Computed values

crystal	symmetry	case	theory	remark	result
Co₂Fe₃Ni₇	P4̄m2, tetragonal	-	SevenNet-0 (machine-learned potential)	-	volume 11 Å³ per atom
rhombohedral BiFeO3	R3c	-1.5% biaxial strain in the (0001) plane	GGA-PBE	not the ground state	strain normal to the (0001) plane 0.878 %
SeTe₇W₄	Pm, monoclinic	-	r²SCAN	doubtful: it includes the strain energy of another functional's geometry	formation energy -0.2 eV per atom
Ag₁₇La₂	R3̄m, rhombohedral	-	r²SCAN	-	density of states within about 0.4 eV of the Fermi level 0.445 states/eV per atom
CoMnO₆Sr₃	R3̄c, rhombohedral	-	PBE+U	-	volume 13 Å³ per atom
AlCHfV	P3m1, trigonal	50% unlike-species pairs, P3m1 ordering	MACE-MPA-0 (machine-learned potential)	-	shear modulus (Hill average) 87.23 GPa; Young's modulus (Hill average) 218.6 GPa; highest zone-centre vibration of the computed cell 539.1 cm⁻¹; energy relative to the P-3m1 order with 0% unlike pairs 10.45 meV/atom
WCrCN	I-4m2	at 2 GPa	GGA-PBEsol	-	change in volume -0.609 %
zinc-blende tin carbide	-	-	PBE0	-	calculated band gap 2.3 eV
ilmenite nickel titanate	-	uniaxial ε_[11̄00] = +2.4%, ε⊥ = 0	GGA-PBE	doubtful	electron effective mass 2.67 electron masses
cesium silver iron chloride (Cs₂AgFeCl₆)	P4/mmm, tetragonal	-	GGA-PBEsol	-	formation energy -1.3 eV per atom
As₆In₇P	R3, rhombohedral	-	PBE0	-	calculated smallest direct gap 1.189 eV
Sr3CrFeO6	R-3c	-	PBE+U	-	formation energy -2.6 eV per atom
Hf₃S₄Se₂	P3̄m1, trigonal	-	PET-OMAD-S (machine-learned potential)	doubtful: it includes the strain energy of another functional's geometry	formation energy -1.5 eV per atom
GeSn₃Te₄	R3m, rhombohedral	(101̄0) biaxial strain, ε = +2.4%	GGA-PBEsol	-	energy relative to the unstrained cell 6.397 meV/atom; mean in-plane stress, positive in tension 1.436 GPa
cubic O₃PbV	Pm3̄m, cubic	↑↓↑↓ spin stacking of (110) planes	r²SCAN	doubtful: it includes the strain energy of another functional's geometry	energy relative to the ferromagnetic start 50.36 meV per V atom
F₅IPb₃	Cmc2₁, orthorhombic	+3.6% shear, axes [010] and [100]	r²SCAN	-	mean distance to the nearest neighbour 2.487 Å; shortest distance from Pb to its first shell of neighbours 2.311 Å; longest distance from Pb to its first shell of neighbours 2.990 Å